harmonic transition-state theory on rev-vdW-DF2 run on Si₃H₈* → SiH₃SiHSiH₃* + H* on the Mo/Si-terminated (110) surface of tetragonal MoSi₂ (remark: this method missed its lab check on barriers; it probably has a faster way to split) finished: common logarithm of the reaction probability per molecule striking the surface from the gas at 300 °C = 0.0
r2SCAN molecular dynamics run on rearranged form of fluorinated β-Ga2O3(010), with terminal F and bridging F, recoil ejection of O from the surface, kick 25° from the outward normal at a random open azimuth to the O atom, which has 3 O-Ga bonds to the surface and lies 1.75 Å below the highest atom, 1.37 nm² cell at 0 K (remark: not checked against measurements) finished: estimated outward translational energy of the desorbed O atom after a recoil of 10.05 eV = 0.49 eV, estimated outward translational energy of the desorbed O atom after a recoil of 10.64 eV = 1.43 eV, estimated outward translational energy of the desorbed O atom after a recoil of 12.66 eV = 3.52 eV
r2SCAN run on substitutional N on an O site near the amorphous Al₂O₃/amorphous InGa₃Zn₂O₈ interface, 1.2 Å into the amorphous Al2O3 from interface 1, at a site bonded to 2 Al + 1 Ga, Fermi level at the VBM of amorphous InGa3Zn2O8, against N2 molecules and O2 molecules (remark: one site in one model; not converged with the cell's size; not checked against measurements) finished: defect formation energy in charge state +1 = 4.04 eV
transition-state theory on ωB97M-V//r2SCAN+rVV10 run on otherwise H-terminated Si(001)-(2×1), reaction SiF4(g) → SiF3* + F* (dissociative adsorption) at neighbouring atoms of two dimers in one row (bare Si and bare Si), cell cross-section 2.36 nm² parallel to the surface (remark: r2SCAN+rVV10 missed its lab check on barriers) finished: log10 of the reaction rate per free site in s⁻¹ from the gas at 1 Torr and 400 °C = 2.2, log10 of the reaction rate per free site in s⁻¹ from the gas at 1 Torr and 600 °C = 2.3, log10 of the reaction rate per free site in s⁻¹ from the gas at 1 Torr and 800 °C = 2.4, log10 of the reaction rate per free site in s⁻¹ from the gas at 1 Torr and 1000 °C = 2.5, log10 k (s⁻¹) for barrier crossing from the adsorbed state, 400 °C = 10.4, log10 k (s⁻¹) for barrier crossing from the adsorbed state, 600 °C = 10.7
RPBE//rev-vdW-DF2 run on reaction Rh(cod)(Cp)* → Rh(cyclo[CCH2CH2CHCHCH2CH2CH])(Cp)* + H* on Rh(211) precovered with 11.2 H per nm², 1.78 nm² cell, cod: 1,5-cyclooctadiene (remark: the barrier may be too high, as the path starts above the reactants' lowest state) finished: transition-state energy relative to the gas-phase reactant = 2.38 eV, difference in gas-referenced transition-state energy between the covered and clean surfaces (covered − clean) = 1.84 eV
CCSD(T)//ωB97X-D3(BJ) run on gas-phase proton-transfer reaction WBr₃F₂ + HF → WBr₂F₃ + HBr (remark: the same calculation in ωB97M-V missed its lab check on transition metals' reaction enthalpies; strong spin-orbit coupling is left out) finished: ΔrH(298 K) = 4.2 kJ mol⁻¹
PBEsol on rescaled r2SCAN geometries run on NbSi₂ (P6₂22, No. 180), freestanding 0.79 nm (10-10) film, 11 atomic layers, symmetric Si termination, as-cut d12 = 0.66 Å to the subsurface Si layer finished: density of states at the Fermi level = 0.466 states/(eV atom)
DD-PBE0 on HSE06 geometries run on InGaZnO₄ (P2/m, No. 10), Mg_Zn-Li_Zn, Ga and Zn ordered in rows, charge 0, spin 1/2, about C1 symmetry, nucleus: O with 2 Ga at 1.86 to 2.11 Å and 2 Zn at 2.03 to 2.04 Å, 2.65 Å from the atom with the most spin finished: Fermi contact hyperfine coupling a_iso of ¹⁷O = -5.40 MHz, anisotropic part b of the ¹⁷O hyperfine interaction (A∥ = a_iso + 2b) = -9.51 MHz, ¹⁷O quadrupolar coupling constant CQ = -2.71 MHz, N↑ − N↓ in the atom's Voronoi cell = 0.050 electrons
r2SCAN on HSE06 geometries run on α-Al2O3 (R-3c), C on O's site next to C on O's site, charge 0, spin 1, about C1 symmetry, nucleus: Al with 3 O at 1.77 to 1.83 Å and 2 C at 1.94 to 1.98 Å, 1.94 Å from the atom with the most spin finished: ²⁷Al nuclear quadrupole coupling constant (NQCC) = -10.0 MHz, N↑ − N↓ in the atom's Voronoi cell = 0.096 electrons
r2SCAN on r2SCAN+rVV10 geometries run on phosphosilicate glass with one P to eight Si (modelled as Si32P4O74), reaction P-O + HBr → P-Br + H-O of one molecule with one P-O bond, at one 1.58 Å bond picked for a low transition state and for a low product, with the attacked P bonded to 4 O, and the leaving O to 1 P and 1 Si at an angle of 143° to the bond (remark: not checked against measurements; the glass is a bond-switching model) finished: energy of the molecular precursor state relative to the gas-phase molecule plus the empty glass = 0.45 eV
r2SCAN run on 4H-SiC, Si-site vanadium adjacent to Si-site Mg, 4H polytype, charge 0, Cs symmetry, local vibrational mode: the 2nd highest of 3, mostly of atoms other than the defect's Mg, in a phonon gap finished: kinetic energy fraction of the mode localized on a C neighbor at 2.08 Å from the defect Mg = 0.55, fractional contribution to the mode kinetic energy from a Si atom in the neighbourhood of the defect = 0.06, fractional contribution of the defect's magnesium atom to the kinetic energy of the mode = 0.03
HISS run on a regular Hf-O bond near the interface of orthorhombic Hf0.5Zr0.5O2(100) on amorphous SiO2, 0.2 Å into the orthorhombic Hf0.5Zr0.5O2 from interface 1, total charge 0, reaction: among the atoms of Hf-O + HF, a step that breaks Zr-O, Hf-O, Hf-O, Hf-O, Si-O and F-H and forms Zr-O, Hf-O, Hf-O, Si-F and O-H (remark: one path at one site in one model; a more direct path may be much lower; an end point may not be fully relaxed; not checked against measurements) finished: ETS relative to neutral site + HF(g) = 1.28 eV
HSE06 run on InAl₃As₄ (P-43m, No. 215), Pd_In center, chemically ordered alloy (remark: less sure for a partly filled d or f shell) finished: trap level Et − Ev (+/0) = 0.32 eV, trap depth Ec − Et (+/0) = 1.83 eV, trap level Et − Ev (0/−) = 0.84 eV, trap depth Ec − Et (0/−) = 1.31 eV, trap level Et − Ev (−/2−) = 1.57 eV, trap depth Ec − Et (−/2−) = 0.59 eV
harmonic transition-state theory on RPBE//rev-vdW-DF2 run on reaction H₂* → 2 H* on Al-terminated Al₃Ta(110) precovered with 10.0 C per nm², 1.4 nm² of surface per periodic cell (remark: the surface itself rearranges; counts from the reactant's rearranged layer; may include a further rebuilding of the surface; a lower path may have been missed) finished: base-10 logarithm of the reaction probability per incident gas molecule at 300 °C, if not blocked by the layer = -6.0
r2SCAN+rVV10 run on W(CO)₆ bound to hydroxylated bixbyite-phase In₂O₃(111), areal density of bridging OH 3.4/nm², undissociated, 0.56 molecules/nm² (remark: a bond of the surface opens) finished: surface deformation energy = 4.01 eV, deformation energy of the adsorbate = 3.12 eV, interaction energy (E_int) of the distorted fragments, adsorbate and surface = -8.10 eV, nonlocal dispersion component of E_ads = -0.58 eV
TASK on r2SCAN+rVV10 geometries run on fluorine-doped 2H-MoTe₂ (P63/mmc) at a doping level of 5.4×10²⁰ atoms/cm³ (2.08% Te-site substitution), 3D bulk layered phase, charge-neutral ordered dopants, undoped r2SCAN+rVV10 cell, dopant site with only a mirror plane (m), no spin-orbit (remark: not checked against measurements; another form is close in energy, and other methods may prefer it) finished: height of the K conduction valley above the conduction band minimum, undoped host = 0.027 eV, depth of the valence valley at K below the valence band edge in the undoped host = 0.040 eV, change upon doping in how far the K valence valley lies below the VBM = 0.017 eV
r2SCAN run on N on O's site with added F near the interface of amorphous SiO2 on amorphous InGaZnO4 (model 2), 1.5 Å into the amorphous InGaZnO4 from interface 1 (remark: one site in one model; not checked against measurements) finished: dissociation energy for release of a free F atom, defect charge q = -1 in both initial and final states = 4.49 eV, F binding energy with EF at the conduction band edge of a-InGaZnO₄ (free-atom reference, positive = bound) = 3.99 eV
HSE06 run on wurtzite AlN, Zn_Al-Mg_Al, charge +1, spin 3/2, about C1 symmetry, nucleus: N with 2 Al at 1.87 Å, 1 Zn at 2.00 Å and 1 Mg at 2.04 Å, 3.31 Å from the atom with the most spin (remark: the ground state is unsure) finished: ¹⁴N isotropic hyperfine coupling constant = 4.65 MHz, dipolar hyperfine coupling T of ¹⁴N (A∥ = A_iso + 2T) = 8.35 MHz, ¹⁴N nuclear quadrupole coupling constant = 4.79 MHz, ηQ = 0.16, N↑ − N↓ in the atom's Voronoi cell = 0.552 electrons, spin-up minus spin-down s occupation in the atom's PAW sphere = 0.012 electrons
one-shot HSE06 on r2SCAN+rVV10 orbitals and geometries run on t-ZrO₂ (101) slab in vacuum (P42/nmc, 6 cation layers), indices referred to a 3.6 × 3.6 × 5.2 Å cell, clean surfaces, 1 Zn substituting for Zr and 1 O vacancy per 45 Å² surface cell, dopants in the second cation layer from the surface (remark: the same calculation in r2SCAN+rVV10 missed its lab check; the doped film is only metastable with the dopants in the middle; includes a rearrangement of a face with the dopants in the middle) finished: segregation energy relative to the film centre, negative if favourable = -1.107 eV per Zn
LAK on r2SCAN geometries run on amorphous InZnO_x (In/Zn = 1/5), H on metal at interstitial H (charge -1) (remark: such values missed their lab check, which had only other elements; a learned potential made the glass; some sites aren't minima in HSE06; some sites include a lasting rearrangement of the glass; most sites probably have a lower form) finished: mean magnitude of the nuclear quadrupole coupling constant C_Q of ²H over the 6 sites bonded to 3 Zn = 0.057 MHz
LDA run on polar orthorhombic (Pca21) Hf0.5Zr0.5O2 with Sr on 6.25% of the cation sites and Nb on 12.5% of the cation sites, stress-free, one quasi-random Hf13Zr13Nb4Sr2O64 cell, single domain, axis 1 the long one and 3 along the polarization as counted from fluorite (remark: not checked against measurements) finished: C44 = 78 GPa, C55 = 79 GPa, C66 = 111 GPa
transition-state theory with Eckart tunneling on ωB97M-V//ωB97X-D3(BJ) run on gas-phase proton-transfer reaction NbF₄I + HI → NbF₃I₂ + HF (remark: this method missed its lab check on rates) finished: log10 rate constant (cm3 molecule-1 s-1, 100 °C, high-P limit) = -20.3, log10 rate constant (cm3 molecule-1 s-1, 200 °C, high-P limit) = -18.9, log10 rate constant (cm3 molecule-1 s-1, 300 °C, high-P limit) = -18.0, log10 rate constant (cm3 molecule-1 s-1, 400 °C, high-P limit) = -17.3
r2SCAN on r2SCAN+rVV10 geometries run on bare Cu2O(111), Hf atom (bonded to 3 N and 5 C, and to O of the surface) of intact adsorbed HfCp(NMe2)3, coverage 0.81 per nm² (remark: another termination may be more stable; the surface is metastable, as it has a lower form; partly dissociated, with a bond stretched by over 18%) finished: initial-state Bader charge of Hf (no core hole) = 2.34 e
rev-vdW-DF2 run on adsorbate-free Ir(111) surface, ordered monolayer of the phosphonic acid C11H23O3P (R-PO(OH)2 → RPO3H* + ½ H2, R = undec-10-enyl), molecular coverage 5.24 nm⁻², 1 per periodic cell (remark: not checked against measurements; a thicker slab probably binds a little more strongly) finished: energy of reaction per attached molecule starting from the unfunctionalised substrate and the gas (negative if downhill) = -2.02 eV, areal reaction energy ΔE/A (uncoated surface and gas as reference, ΔE < 0 favorable) = -10.6 eV/nm²